First-principles data

| Crystal | Space group | Case | Method | Remark | Result |
|---|---|---|---|---|---|
| 4H-SiC (P63mc) with As on 0.781% of the C sites (3.8×10²⁰ cm⁻³) | - | periodic array of neutral dopants, site beside 4 Si (hexagonal), at the undoped r2SCAN lattice, site symmetry 3m, no spin-orbit coupling | TASK on r2SCAN geometries | the same calculation in HSE06 missed its lab check; another form is close in energy, and other methods may prefer it; the mass is rough, as the band is strongly mixed | electron conductivity effective mass 0.415 mₑ; ω_p (unscreened) 1.12 eV |
| splitting of Al(CH3)2* into Al(CH3)* and CH3* on the Al3Ta(110) surface with aluminum as the outermost layer | - | - | RPBE//rev-vdW-DF2 | this method puts whole depositions too far uphill | ΔE of reaction with adsorbates at infinite separation 0.17 eV |
| a-InGaZnO4 | - | Ga atom (bonded to 5 O; 3.71 Å from the defect) at interstitial H (charge -1; as H on metal; nearest metals Zn at 1.7 Å, Zn at 1.7 Å, In at 2.6 Å, Ga at 3.3 Å and Zn at 3.3 Å) | DFT (r2SCAN) | not checked against measurements; a learned potential made the glass; usually not the lowest form at this charge; without the cell's charged background, about 0.2 eV higher per unit of positive charge; with the core hole its sign may differ | initial-state contribution to the Ga 1s binding energy shift from the average over Ga atoms in the defect-free film -0.68 eV; ΔE_B(Ga 1s, initial state) with respect to the same site in the defect-free cell 0.00 eV |
| reaction 3 RhCl(PF3)2(g) + 11/2 SiH4(g) → Rh3Si4(s) + 6 PF3(g) + 3/2 SiCl2(g) + 11 H2(g) | - | - | ωB97M(2) with measured sublimation enthalpies and rev-vdW-DF2's formation energy of the solid | the same calculation in ωB97M-V missed its lab check | ΔH_rxn(298 K) -6.30 eV |
| the Σ17 (410)[001] symmetric tilt grain boundary in fluorite NiSi2 | - | - | LAK + Landauer transport | the same calculation in r2SCAN missed its lab check on pure metals' clean boundaries; a lower structure may exist | resistance-area product 3.82 fΩ m²; R̄ 65.7 %; Landauer conductance divided by cross-sectional area 0.1723 ×10¹⁵ S/m² |
| Ta | Im-3m, no. 229 | surface step with line direction [1-11] on the (110) plane, no reconstruction, monolayer-high | r2SCAN+rVV10 on rescaled PBEsol geometries | not checked against measurements; run without spin, though a magnetic state lies lower; not resolved from the numerical error | step-step interaction coefficient A (energy per unit length A/w², terrace width w) 449 meV Å |
| Cu | Fm-3m, no. 225 | S_Cu at the unstable stacking fault along the 1/2[1-10] slip path on (110) | PBEsol on r2SCAN geometries | not checked against measurements | segregation energy at the site closest to the fault plane (negative = bound) -0.780 eV |
| a 5-atom Pt cluster on Ru(0001) | - | lowest form found, unreacted with the surface | DFT (PBEsol) | the same calculation in r2SCAN+rVV10 missed its lab check; a larger cell may hold a lower, longer shape; the program warned about an electronic state | E_b/n relative to isolated gas-phase atoms (positive = bound) 6.24 eV |
| ZrCl2(NC4H8) + Cl channel of gas-phase ZrCl3(NC4H8) dissociation | - | ligand: pyrrolidino | r2SCAN-D4//ωB97X-D3(BJ) | not checked against measurements | bond dissociation energy at 0 K 5.03 eV |
| octafluorocyclobutane adsorbed on α-cristobalite SiO2(101) with 2.4 OSiMe3 and 2.4 OH per nm² | - | coverage 0.61 per nm², intact | r2SCAN+rVV10 | distant slab atoms move, so it may depend on the cell's size; one of several forms of this termination | minimum non-bonding separation of adsorbate F from surface H 2.41 Å |
| Si-I | - | As interstitial, charge 0, spin 1/2, about Cs symmetry, nucleus: Si with 4 Si at 2.31 to 2.36 Å, 3.77 Å from the atom with the most spin, mean of 2 alike | DD-PBE0 on HSE06 geometries | the isotropic part lacks core polarization | isotropic ²⁹Si hyperfine parameter A_iso -37.2 MHz; A_dip(²⁹Si) (A∥ = A_iso + 2A_dip) -1.89 MHz |
| MoCp(CO)2(NO) adsorbed on Mo(321) precovered with 1.8 (Cp) per nm² | - | lateral cell area: 1.67 nm² | rev-vdW-DF2 | an adsorbed state may be short-lived | minimum Mo(ads)-Mo(surf) bond distance 2.85 Å; shortest C–Mo bond length between adsorbate and surface 2.15 Å; shortest O–Mo bond length between adsorbate and surface 2.09 Å; shortest N–Mo bond length between adsorbate and surface 2.05 Å; longest intra-adsorbate Mo-C bond length 2.36 Å; longest C-C bond length in the adsorbate 1.43 Å |
| w-Al0.75Sc0.25N:Ga with Ga at 25% of cation sites | - | zero external stress, random alloy modelled by one Al24Sc12Ga12N48 SQS, no domain walls | hybrid DFT (HSE06) | not checked against measurements | C11 324 GPa; C12 144 GPa; C13 125 GPa; C33 263 GPa; C44 99 GPa |
| reaction Hhfac* → hfac* + H* on Al-terminated θ-CuAl2(001) | - | Hhfac: hexafluoroacetylacetone (enol), hfac: hexafluoroacetylacetonate | RPBE//rev-vdW-DF2 | - | intrinsic activation energy of the surface step, from the adsorbed reactant 0.67 eV; apparent activation energy relative to the gas-phase reactant -0.72 eV |
| 4H-SiC | P63mc | Ga on C's site, 4H polytype, hexagonal (h) C site, charge +2, 3 unpaired electrons, no free-carrier scattering, 1e20 defects/cm³, averaged over directions | r2SCAN + T-matrix and Boltzmann transport | this method missed its lab check on dopants that give free carriers; the defect's scattering is probably a little low; leaves out scattering by the defect's spin or reorientation | κ_L (300 K, defect IFC perturbation only) 233 W/mK |
| bare (110) face of NiAl | - | O atom (bonded to C) of intact adsorbed CO, surface coverage 1.08 nm⁻² | r2SCAN ΔSCF on r2SCAN+rVV10 geometries | not checked against measurements | O 1s binding energy plus the adsorbate-free surface's work function minus the 1s binding energy of O bonded to C in gaseous CO -5.43 eV; initial-state O 1s chemical shift referenced to C-bonded O in the free CO molecule, after adding the surface's pre-adsorption work function -0.43 eV; final-state component ΔE_final of the O 1s shift from O bonded to C in CO gas, after addition of the work function of the surface without adsorbate -5.00 eV |